When KNaPdS₂ (space group Cmc2₁, orthorhombic) is calculated with HSE06, the mean electron effective mass is 0.71 electron masses.

When MnSe₄SiTl₂ (space group I4̄2m, tetragonal) is calculated with PBEsol+SOC (remark: not the ground state), the largest spin moment on one atom is 4.248 μB and the largest orbital moment on one atom, in size is 0.012 μB.

We ran PBEsol on a CoNiPt₂(110) slab (space group Pmm2, orthorhombic) (8.6 Å film) and found that its work function is 5.5 eV.

When a double perovskite La₂O₆PtZn(010) slab (11.4 Å film) is calculated with rMS-RPBEl, the ionization potential is 5.0 eV.